We ran MACE-MPA-0 (machine-learned potential) on orthorhombic ZnCa [Pnma] and found that its formation energy per atom is -0.3 eV per atom. We ran DFT (LDA) on tetragonal Rh$_6$CrY [P4/mmm] and found that its theoretical band gap is 0.0 eV. We ran r²SCANh on orthorhombic C$_6$H$_{10}$N$_2$O$_4$ [Ibam] (under 4.5 GPa) and found that its theoretical band gap is 2.1 eV. When Nb2Re2S5Te3 [P3m1] is calculated with N12-SX, the theoretical band gap is 0.0 eV. When rhombohedral GeSb$_3$ [R$\bar{3}$m] (same cell size and shape as SnSb$_3$) is calculated with DFT-PBEsol, the mean density of states in a window of roughly ±0.2 eV centred on E$_F$ is 0.538 states/eV per atom. We ran MACE-MPA-0 (machine-learned potential) on NiCuAl4 [C2/m] and found that its average volume per atom is 14 Å3/atom. When BC8 Si (uniaxial strain ∥ [110]: +1.5%) is calculated with DFT-HSE06, the E$_{strained}$ − E$_{unstrained}$ is 2.197 meV atom⁻¹ and the uniaxial stress (+ tensile, − compressive) is 2.607 GPa. We ran DFT-PBEsol on CaInNO [Pca21] and found that its conduction-band effective mass is 0.27 mₑ. We ran r²SCAN+rVV10 on trigonal CdPb$_2$Br$_6$ [P$\bar{3}$1m] and found that its theoretical density is 5.556 g/cc, its average distance from each atom to its closest neighbor is 2.858 Å, its cell parameter a is 7.401 Å, its length of lattice vector c is 6.340 Å and its mean distance d$_{avg}$ of the 3 nearest atoms from the Br site is 2.959 Å. We ran r²SCAN+rVV10 on trigonal NiMn$_2$O$_8$ [P$\bar{3}$] (uud spin arrangement) and found that its magnetic moment per atom is 0.1 μB per atom. When tetragonal Zn$_4$CuBa$_5$ [P4/mmm] is calculated with PET-MAD-S 1.6 (machine-learned potential), the elastic constant C$_{44}$ is 15.03 GPa, the ν (Hill average) is 0.248, the aggregate compressional wave velocity V$_P$ is 2.924 km s⁻¹, the aggregate shear-wave velocity V$_S$ is 1.693 km s⁻¹ and the elastic Debye temperature θ$_D$ is 174.6 K. We ran DFT-r2SCAN on tetragonal Al$_3$PtFe$_2$ [P4/mmm] (uniaxial strain ∥ [100]: +2%) and found that its magnetic moment per atom is 0.1 μB per atom. We ran DFT-HSE06 on tetragonal CoMnSe$_2$ [P$\bar{4}$m2] (remark: doubtful: it includes the strain energy of another functional's geometry) and found that its formation energy per atom is -0.6 eV per atom. We ran optPBE-vdW on orthorhombic BrI [Cmcm] (under biaxial strain of -2% in the (001) plane) (remark: doubtful: it relaxed to a cell whose proportions differ from the given one's by over 8%) and found that its average volume per atom is 38 Å3/atom. When trigonal ZnPbSeTe [P3m1] (same cell size and shape as PbCdSeTe) is calculated with DFT-r2SCAN, the average distance from each atom to its closest neighbor is 2.772 Å and the mean distance d$_{avg}$ of the 4 nearest atoms from the Zn site is 2.659 Å. When tetragonal IrTa$_4$ [I4/m] is calculated with DFT-PBEsol, the average volume per atom is 17 Å3/atom.